Sc11Ge10 [I4/mmm] (at 600 K) was studied in DFT (r2SCAN), where its third-order force as a percentage of the second-order force for classical thermal displacements equals 24, its 4ph percentage of the scattering rate of heat-carrying modes equals 9 and its coherence contribution to lattice thermal conductivity in percent equals 32.
zinc indate (ZnIn2O4) [No. 62] (evaluated at temperature T = 600 K) was studied in DFT (r2SCAN), where its third-order force as a percentage of the second-order force for classical thermal displacements equals 25, its 4ph percentage of the scattering rate of heat-carrying modes equals 12 and its coherence contribution to lattice thermal conductivity in percent equals 19.
Ga2Te2S [No. 9] (evaluated at temperature T = 600 K) was studied in r2SCAN+rVV10, where its third-order force as a percentage of the second-order force for classical thermal displacements equals 26, its 4ph percentage of the scattering rate of heat-carrying modes equals 31 and its coherence contribution to lattice thermal conductivity in percent equals 11.
iron thiogallate (FeGa2S4) [No. 121] (evaluated at temperature T = 300 K) was studied in DFT (r2SCAN), where its third-order force as a percentage of the second-order force for classical thermal displacements equals 18, its 4ph percentage of the scattering rate of heat-carrying modes equals 6 and its coherence contribution to lattice thermal conductivity in percent equals 0.00.